crystal, symmetry, theory, refractive index at long wavelengths, electronic permittivity, refractive index at 589 nm, birefringence at long wavelengths, birefringence at 589 nm, Abbe number
C15H10Cl2N4O2, "P-1, triclinic", r2SCAN+rVV10 shifted to the HSE06 gap, 1.82, 3.30, 1.88, 0.313, 0.353, 18
CsK2Ca2Cl7, I4/mmm, r2SCAN+rVV10 shifted to the HSE06 gap, 1.61, 2.59, 1.63, 0.004, 0.004, 46